Simulation summary

When ordered Hf0.2Ti0.8N in R-3m (+1.5% [11-20] uniaxial strain, lateral dimensions fixed) is calculated with DFT-PBE, the average nearest-neighbor distance is 2.148 Å, the d_min(N–first shell) is 2.133 Å and the first-shell N bond distance (max.) is 2.229 Å. When HfZrSnSe6 in P3m1 (at the lattice parameters of HfZrTiSe6) is calculated with rev-vdW-DF2, the average nearest-neighbor distance is 2.676 Å and the average distance from the Sn site to its 6 nearest neighbors is 2.691 Å. When Nb3Sn in Pm-3n (on the lattice of Nb3Ge) is calculated with DFT (r2SCAN), the average nearest-neighbor distance is 2.648 Å and the average distance from the Sn site to its 12 nearest neighbors is 2.876 Å. When CsGeClI2 in Pmmm (at the lattice parameters of CsSnClI2) is calculated with DFT-PBE, the average nearest-neighbor distance is 3.202 Å and the average distance from the Ge site to its 2 nearest neighbors is 2.766 Å. When FeNiO2 in P3m1 (-3.6% equibiaxial strain in (0001), other strain components zero) is calculated with DFT-PBE, the average nearest-neighbor distance is 2.071 Å, the d_min(Fe–first shell) is 2.080 Å and the first-shell Fe bond distance (max.) is 2.095 Å. We ran DFT-PBEsol on InScO3 in R-3 (at the lattice parameters of InGaO3) and found that its average nearest-neighbor distance is 2.013 Å and its average distance from the Sc site to its 6 nearest neighbors is 2.066 Å. When MoAl in Cmmm (+4.5% [100] uniaxial strain, lateral dimensions fixed) is calculated with DFT (r2SCAN), the average nearest-neighbor distance is 2.732 Å, the d_min(Al–first shell) is 2.732 Å and the first-shell Al bond distance (max.) is 3.427 Å. When ordered Ga0.5Al1.5O3 in Cm (+2% equibiaxial strain in (100), other strain components zero) is calculated with DFT-PBE, the average nearest-neighbor distance is 1.833 Å, the d_min(Ga–first shell) is 1.975 Å and the first-shell Ga bond distance (max.) is 2.135 Å. When Ag3Al5 in Amm2 (+2.25% uniaxial strain along [001], other dimensions held) is calculated with DFT-PBEsol, the average nearest-neighbor distance is 2.800 Å, the d_min(Al–first shell) is 2.782 Å and the first-shell Al bond distance (max.) is 2.914 Å. We ran rev-vdW-DF2 on WMo2ReS8 in Pmm2 (+2.4% [010] uniaxial strain, lateral dimensions fixed) and found that its average nearest-neighbor distance is 2.405 Å, its d_min(W–first shell) is 2.411 Å and its first-shell W bond distance (max.) is 2.414 Å. When W6AlSiC4 in P-6m2 (on the lattice of Ti6AlSiC4) is calculated with DFT-PBEsol, the average nearest-neighbor distance is 2.219 Å and the average distance from the W site to its first coordination shell is 2.144 Å. When Pb6SeTe5 in P2/m (+1.5% shear strain between [100] and [001]) is calculated with DFT-PBEsol, the average nearest-neighbor distance is 3.148 Å, the d_min(Se–first shell) is 3.075 Å and the first-shell Se bond distance (max.) is 3.115 Å. We ran DFT-PBEsol on ZrGe3Si2N8 in C2 (+3% equibiaxial strain in (001), other strain components zero) and found that its average nearest-neighbor distance is 1.809 Å, its d_min(Zr–first shell) is 2.040 Å and its first-shell Zr bond distance (max.) is 2.065 Å. We ran PBE+D3(BJ) on As8Se9 in R-3m (on the lattice of As8Te9) and found that its average nearest-neighbor distance is 2.722 Å and its average distance from the Se site to its first coordination shell is 2.852 Å. When BiF3 in Pnma is calculated with DFT-PBEsol (remark: doubtful), the average nearest-neighbor distance is 2.358 Å and the minimum distance from Bi to any other atom is 2.352 Å. When ordered Ge0.5Si2.5N4 in Pm (-3% equibiaxial strain in (001), other strain components zero) is calculated with DFT-PBEsol, the average nearest-neighbor distance is 1.711 Å, the d_min(Si–first shell) is 1.697 Å and the first-shell Si bond distance (max.) is 1.734 Å. We ran DFT-PBE on ZnTe (zinc telluride) (-3% equibiaxial strain in (110), other strain components zero) and found that its average nearest-neighbor distance is 2.616 Å, its d_min(Te–first shell) is 2.616 Å and its first-shell Te bond distance (max.) is 2.630 Å. When a freestanding sheet of ordered HfTe1.5S1.5 (strained +1% along both in-plane axes) is calculated with DFT-PBEsol, the average nearest-neighbor distance is 2.539 Å, the height difference Δz between the highest and lowest atoms is 6.397 Å, the d_min(S–first shell) is 2.094 Å and the first-shell S bond distance (max.) is 2.558 Å. We ran r²SCAN+rVV10 on a freestanding sheet of GeSc2Se4 (strained +1.5% along both in-plane axes) and found that its average nearest-neighbor distance is 2.640 Å, its height difference Δz between the highest and lowest atoms is 10.43 Å, its d_min(Ge–first shell) is 2.601 Å and its first-shell Ge bond distance (max.) is 2.601 Å. We ran DFT-PBE on MnS in R-3m (-2.25% biaxial strain in the (0001) plane, other dimensions held) and found that its average nearest-neighbor distance is 2.527 Å, its d_min(Mn–first shell) is 2.527 Å and its first-shell Mn bond distance (max.) is 2.527 Å. We ran DFT (r2SCAN) on BaAs2 in P6/mmm (at the lattice parameters of BaSi2) and found that its average nearest-neighbor distance is 2.747 Å and its average distance from the As site to its 3 nearest neighbors is 2.375 Å. We ran DFT-PBEsol on a freestanding sheet of RuFeBr6 (strained -0.8% along both in-plane axes) (remark: doubtful) and found that its average nearest-neighbor distance is 2.473 Å, its height difference Δz between the highest and lowest atoms is 2.848 Å, its d_min(Br–first shell) is 2.467 Å and its first-shell Br bond distance (max.) is 2.513 Å. We ran DFT-PBEsol on ZrSi5N8 in I-4 (at the lattice parameters of GeSi5N8) and found that its average nearest-neighbor distance is 1.728 Å and its average distance from the Zr site to its 4 nearest neighbors is 1.960 Å. We ran DFT-PBEsol on ScAgO3 in Pm-3m (at the lattice parameters of LaAgO3) and found that its average nearest-neighbor distance is 2.183 Å and its average distance from the Sc site to its 12 nearest neighbors is 2.851 Å. When K4CdP2 in R-3m (+1.6% uniaxial strain along [11-20], other dimensions held) is calculated with DFT (r2SCAN), the average nearest-neighbor distance is 2.917 Å, the d_min(K–first shell) is 3.237 Å and the first-shell K bond distance (max.) is 4.002 Å. When Ag2PbGeSe4 in I-4 (+2% uniaxial strain along [110], other dimensions held) is calculated with DFT-PBE, the average nearest-neighbor distance is 2.568 Å, the d_min(Ag–first shell) is 2.690 Å and the first-shell Ag bond distance (max.) is 2.778 Å. When V3CN2 in R32 (at the lattice parameters of Nb3CN2) is calculated with DFT (LDA), the average nearest-neighbor distance is 2.212 Å and the average distance from the V site to its 6 nearest neighbors is 2.215 Å. We ran DFT-PBEsol on Ru3Co in P-6m2 (+2% equibiaxial strain in (0001), other strain components zero) and found that its average nearest-neighbor distance is 2.574 Å, its d_min(Co–first shell) is 2.552 Å and its first-shell Co bond distance (max.) is 2.713 Å. When Ta5As4 in I4/m (on the lattice of Mo5As4) is calculated with DFT-PBE, the average nearest-neighbor distance is 2.607 Å and the average distance from the Ta site to its first coordination shell is 2.725 Å. When FeB-type TiSi in Pnma (+2% uniaxial strain along [010], other dimensions held) is calculated with DFT (LDA), the average nearest-neighbor distance is 2.468 Å, the d_min(Si–first shell) is 2.402 Å and the first-shell Si bond distance (max.) is 2.722 Å. When PdCo2Si6 in P-3m1 (-4.5% equibiaxial strain in (10-10), other strain components zero) is calculated with DFT (LDA), the average nearest-neighbor distance is 2.211 Å, the d_min(Pd–first shell) is 2.348 Å and the first-shell Pd bond distance (max.) is 2.478 Å. We ran DFT-PBEsol on Ni3Sn2Sb2 in Cm (+3% equibiaxial strain in (001), other strain components zero) and found that its average nearest-neighbor distance is 2.620 Å, its d_min(Ni–first shell) is 2.565 Å and its first-shell Ni bond distance (max.) is 2.908 Å.